Crystal & Space group & Functional & Result \\
\hline
Sn2TeS6 & P-31m & r²SCAN+rVV10 & gap slope with pressure -165 meV/GPa; computed gap slope with log volume 4.04 eV; computed least direct gap slope with log volume 2.68 eV; hydrostatic bulk modulus 24.5 GPa \\
KLiS & P4/nmm, #129 & HSE06 & computed band gap 4.16 eV \\